Simulation summary

When polar orthorhombic (Pca21) ZrO2 with Ca on 3.12% of the cation sites and compensating vacancies on 1.56% of the O sites ((001) film at 0% biaxial strain, one quasi-random Zr31CaO63 cell) is calculated with PBEsol (remark: not checked against measurements), the calculated electronic band gap (counting any defect levels) is 3.49 eV.

When BaSnO₃ with the defect pyrochlore structure (stress-free, space group Fd-3m) is calculated with HSE06 on r²SCAN+rVV10 geometries (remark: not checked against measurements; the defect-pyrochlore cell's phonons weren't tested), the calculated electronic band gap is 1.18 eV.

When tetragonal ZrO₂:Ge (P42/nmc, Ge at 6.25% of cations) (in-plane cell vectors of the polar phase's (111) plane scaled by -3% biaxial strain, own orientation of lowest energy, one special quasi-random Zr₃₀Ge₂O₆₄ cell) is calculated with PBEsol (remark: not checked against measurements; the tetragonal cell is distorted, and is tetragonal only on average), the calculated electronic band gap (counting any defect levels) is 4.12 eV.

When perovskite SrTiO3 with 2 Ga for Ti and 1 O vacancy in 4 formula units (lowest arrangement found, stress-free, space group Amm2) is calculated with DD-PBE0 on r²SCAN+rVV10 geometries (remark: not checked against measurements), the calculated electronic band gap is 4.88 eV.

When Ti-substituted HfO₂ (monoclinic, P21/c) with a Ti cation fraction of 9.38% (0 GPa, Hf₂₉Ti₃O₆₄ quasirandom supercell, single configuration) is calculated with LDA (remark: not checked against measurements), the calculated electronic band gap (counting any defect levels) is 2.96 eV.

When Sn-doped polar orthorhombic Hf₀.₅Zr₀.₅O₂ (Pca2₁) with Sn on 12.5% of cation sites (stress-free cell, one SQS of composition Hf₁₄Zr₁₄Sn₄O₆₄, uniform +P to -P reversal, polar ↔ spacer layers) is calculated with HSE06 on r²SCAN+rVV10 geometries, the calculated electronic band gap (at the transition state) is 5.82 eV.

We ran DD-PBE0 on r²SCAN+rVV10 geometries on anatase-type TiO₂ with Ti-site co-doping by 2 Sc and 2 Sb per 8 formula units (minimum-energy configuration among those examined, symmetry P2221, at zero applied stress) (remark: not checked against measurements) and found that its calculated electronic band gap is 5.06 eV.

We ran r²SCAN+rVV10 on wurtzite AlN ((0001) film at -2% biaxial strain) (remark: the same calculation in HSE06 missed its lab check) and found that its calculated electronic band gap is 5.27 eV.

We ran PBEsol on zinc-blende AlN doped with 12.5% Be on the cation sublattice and compensated by 4.17% vacancies on the N sublattice (0 GPa, Al₄₂Be₆N₄₆ quasirandom supercell, single configuration) (remark: the same calculation in HSE06 missed its lab check) and found that its calculated electronic band gap (counting any defect levels) is 1.80 eV.

When polar orthorhombic (Pca21) HfO2 with Al on 6.25% of the cation sites and compensating vacancies on 1.56% of the O sites ((001) film at -1% biaxial strain, one quasi-random Hf30Al2O63 cell, uniform polarization reversal with oxygen crossing the cation planes, through Pbcm) is calculated with HSE06 on r²SCAN+rVV10 geometries, the calculated electronic band gap (at the transition state) is 5.14 eV.

When wurtzite AlN doped with 50% In on the cation sites (0 GPa, one Al₂₄In₂₄N₄₈ quasirandom supercell, spatially uniform +P to −P switching through P6_3/mmc) is calculated with HSE06 on r²SCAN+rVV10 geometries, the calculated electronic band gap (at the transition state) is 2.14 eV.

We ran r²SCAN+rVV10 on polar orthorhombic (Pca21) ZrO2 with Y on 6.25% of the cation sites and Ta on 6.25% of the cation sites ((001) film at 0% biaxial strain, one quasi-random Zr28Y2Ta2O64 cell) (remark: not checked against measurements) and found that its calculated electronic band gap (counting any defect levels) is 4.15 eV.

When t-phase ZrO₂ (space group P42/nmc) with 12.5 cation% Y and 12.5 cation% Nb (0 GPa, Zr₂₄Y₄Nb₄O₆₄ quasirandom supercell, single configuration) is calculated with LDA (remark: not checked against measurements), the calculated electronic band gap (counting any defect levels) is 3.27 eV.

When CaTiO₃ (perovskite) ((001) epilayer, 0% equibiaxial strain, Pnma) is calculated with HSE06 on r²SCAN+rVV10 geometries (remark: not checked against measurements), the calculated electronic band gap is 3.97 eV.

We ran HSE06 on r²SCAN+rVV10 geometries on Mg and Zr co-doped wurtzite AlN (8.33% and 8.33% of cation sites, respectively) (film orientation (0001), -1% biaxial strain, Al₄₀Mg₄Zr₄N₄₈ simulation cell, one quasi-random structure) (remark: this method missed its lab check) and found that its calculated electronic band gap (counting any defect levels) is 3.76 eV.

We ran HSE06 on r²SCAN+rVV10 geometries on ZrO₂ (polar orthorhombic Pca2₁) doped with Cd on 3.12% of the cation sublattice and charge-balanced by vacancies on 1.56% of O sites (0 GPa, Zr₃₁CdO₆₃ quasirandom supercell, single configuration) (remark: not checked against measurements) and found that its calculated electronic band gap (counting any defect levels) is 4.63 eV.

When Hf₀.₅Zr₀.₅O₂:Y,Ge (P21/c monoclinic), Y on 12.5% and Ge on 6.25% of cation sites, compensating vacancies on 3.12% of O sites (0 GPa, Hf₁₃Zr₁₃Y₄Ge₂O₆₂ quasirandom supercell, single configuration) is calculated with HSE06 (remark: not checked against measurements), the calculated electronic band gap (counting any defect levels) is 5.22 eV.

When rutile-type TiO₂ with 6 Ge substituted for Ti per 8 formula units (one quasi-random cell, stress-free, space group Imm2) is calculated with HSE06 on r²SCAN+rVV10 geometries (remark: not checked against measurements), the calculated electronic band gap is 3.69 eV.

We ran HSE06 on r²SCAN+rVV10 geometries on wurtzite GaN doped with 50% Sc on the cation sites ((0001) film, in-plane biaxial strain -2%, a single quasi-random Ga₂₄Sc₂₄N₄₈ configuration, best (lowest) unconstrained path found for reversing P in 48 f.u.) and found that its calculated electronic band gap (at the transition state) is 3.63 eV.

We ran HSE06 on r²SCAN+rVV10 geometries on anatase-type TiO₂ with Ti-site co-doping by 2 In and 2 Ta per 8 formula units (most stable of the configurations tested, unstressed P-1 structure) (remark: not checked against measurements) and found that its calculated electronic band gap is 3.82 eV.

We ran HSE06 on r²SCAN+rVV10 geometries on rutile-structured TiO₂ with Ti-site co-substitution of 1 Y and 1 V per 8-f.u. supercell (minimum-energy configuration among those examined, no residual stress, sp. gr. Cm) (remark: not checked against measurements; functionals give different forms of the rutile cell) and found that its calculated electronic band gap is 3.40 eV.

When wurtzite Al₀.₆₇Sc₀.₃₃N doped with 8.33% Ga on the cation sites ((0001) film, in-plane biaxial strain +1%, a single quasi-random Al₂₈Sc₁₆Ga₄N₄₈ configuration, best (lowest) unconstrained path found for reversing P in 48 f.u.) is calculated with HSE06 on r²SCAN+rVV10 geometries, the calculated electronic band gap (at the transition state) is 4.01 eV.

When zincblende GaN with 33.3% Sc cation substitution (0 GPa, Ga₃₂Sc₁₆N₄₈ quasirandom supercell, single configuration) is calculated with HSE06 on r²SCAN+rVV10 geometries (remark: this method missed its lab check), the calculated electronic band gap (counting any defect levels) is 3.79 eV.

When B1-phase GaN with Mg occupying 33.3% and Ta occupying 16.7% of cation sites (0 GPa, Ga₂₄Mg₁₆Ta₈N₄₈ quasirandom supercell, single configuration) is calculated with HSE06 on r²SCAN+rVV10 geometries (remark: this method missed its lab check), the calculated electronic band gap (counting any defect levels) is 2.56 eV.